Calculated properties

r2SCAN on r2SCAN+rVV10 geometries run on fluorinated bixbyite In2O3(111) surface (10.1 F/nm²), surface In atom (bonded to 4 F and 3 O; 2.1 Å below the surface's top heavy atom) (remark: one of several forms of this termination) finished: Bader effective charge of indium in the ground state = 2.08 e, In Bader charge (core-hole state, incl. hole charge) = 2.55 e